When Li2S (Fm-3m) is measured, the bulk modulus is 52 GPa. At the DFT (PBEsol) level, antifluorite lithium sulfide [Fm-3m] shows a bulk modulus of 42 GPa.
At the LAK level, GeNi<sub>3</sub>SiTi [P-6m2] (at 2 GPa) shows a density of states within about 0.2 eV of the Fermi level of 0.644 states/eV per atom.